Computed values

Al2GeO4F2 [P4_2/mnm, #136] by DFT (r2SCAN) => modulus of rigidity 123 GPa, Young's modulus (Y) 308 GPa
HfCu6Ga6 [Immm, #71] by DFT (r2SCAN) => modulus of rigidity 72 GPa, Young's modulus (Y) 183 GPa
ReI3 [Pmmn] by r²SCAN+rVV10 => modulus of rigidity 11 GPa, Young's modulus (Y) 27 GPa
Ti7C6N [Immm] by DFT (r2SCAN) => modulus of rigidity 207 GPa, Young's modulus (Y) 495 GPa
In32Sn2Bi30O [Pm] by r²SCAN+rVV10 => modulus of rigidity 15 GPa, Young's modulus (Y) 39 GPa
Pb7Hf3O20 [P2/c] by DFT (r2SCAN) => modulus of rigidity 58 GPa, Young's modulus (Y) 154 GPa
BiGaO3 [R3c, #161] by DFT (r2SCAN) => modulus of rigidity 39 GPa, Young's modulus (Y) 106 GPa
Sr21Eu2O24 [P2/m, #10] by DFT (r2SCAN) => modulus of rigidity 56 GPa, Young's modulus (Y) 140 GPa
TiV2WO10 [Pc, #7] by DFT (r2SCAN) => modulus of rigidity 40 GPa, Young's modulus (Y) 91 GPa
LuRhO3 [R3c] by DFT (r2SCAN) => modulus of rigidity 57 GPa, Young's modulus (Y) 155 GPa
Ti4Ta2Sn3C4 [P-6m2, #187] by DFT (r2SCAN) => modulus of rigidity 103 GPa, Young's modulus (Y) 253 GPa
LiMg2Zn3Be3ScSe10 [Pm] by DFT (r2SCAN) => modulus of rigidity 24 GPa, Young's modulus (Y) 62 GPa
LuTa3ReOs3 [R-3m] by DFT (r2SCAN) => modulus of rigidity 135 GPa, Young's modulus (Y) 346 GPa
KAu4In2 [I4/mmm, #139] by DFT (r2SCAN) => modulus of rigidity 15.4 GPa, Young's modulus (Y) 43 GPa
In3GaGeTe4 [Pa-3, #205] by r²SCAN+rVV10 => modulus of rigidity 13 GPa, Young's modulus (Y) 33 GPa
InGaS3 [R3m, #160] by r²SCAN+rVV10 => modulus of rigidity 23 GPa, Young's modulus (Y) 58 GPa
OsIr2 [Cmcm, #63] by r²SCAN+rVV10 => modulus of rigidity 242 GPa, Young's modulus (Y) 607 GPa
YCo [P6_3/mmc, #194] by DFT (r2SCAN) => modulus of rigidity 26 GPa, Young's modulus (Y) 68 GPa
LaRuH5 [Immm, #71] by DFT (r2SCAN) => modulus of rigidity 20.9 GPa, Young's modulus (Y) 57.2 GPa
La2AlRhO6 [R-3, #148] by DFT (r2SCAN) => modulus of rigidity 77 GPa, Young's modulus (Y) 204 GPa
AuMoN2 [P6_3/mmc, #194] by DFT-PBEsol => modulus of rigidity 98 GPa, Young's modulus (Y) 261 GPa
In2GaTe3 [P-3m1, #164] by r²SCAN+rVV10 => modulus of rigidity 14 GPa, Young's modulus (Y) 36 GPa
Ti4SnO10 [P-1] by DFT (r2SCAN) => modulus of rigidity 103 GPa, Young's modulus (Y) 264 GPa
AgCu2AsTe4 [I-42m, #121] by DFT (r2SCAN) => modulus of rigidity 19 GPa, Young's modulus (Y) 50 GPa